Computed values

When orthorhombic MgSn2S2Se (space group Immm) is calculated with HSE, the calculated bandgap energy is 0.45 eV.
When ScPt2Ga (space group I4/mmm) is calculated with rev-vdW-DF2, the calculated bandgap energy is 0.00 eV.